Simulation summary

## Zr3FeN in Cmcm
r²SCAN, harmonic results
upper limit of the r2SCAN phonon spectrum: 501 cm-1
min. cell-doubling phonon freq. (r2SCAN, imaginary as negative): 50 cm-1
first phonon band gap edge ratio from r2SCAN (upper/lower, 1 when there is no gap): 1.49
volumetric heat capacity at 298 K in the harmonic approximation (r2SCAN): 2.252 MJ/(m³·K)

## CaCoC in P2₁/c, No. 14
r²SCAN, harmonic results
upper limit of the r2SCAN phonon spectrum: 842 cm-1
min. cell-doubling phonon freq. (r2SCAN, imaginary as negative): 70 cm-1
first phonon band gap edge ratio from r2SCAN (upper/lower, 1 when there is no gap): 1.04
volumetric heat capacity at 298 K in the harmonic approximation (r2SCAN): 2.324 MJ/(m³·K)